Calculated properties

baddeleyite (ZrO2), defect pair of a Cl atom occupying an O lattice site and an O vacancy defect (ClO–VO), charge -2, spin 1/2, on the O site with 4 Zr at a mean 2.21 Å and the O site with 3 Zr at a mean 2.09 Å, about C1 symmetry, nucleus: Zr with 5 O at 2.13 to 2.45 Å and 1 Cl at 2.41 Å, 3.19 Å from the atom with the most spin / PBEsol on HSE06 geometries (remark: not checked against measurements) / ⁹¹Zr quadrupole coupling constant C_Q 14.6 MHz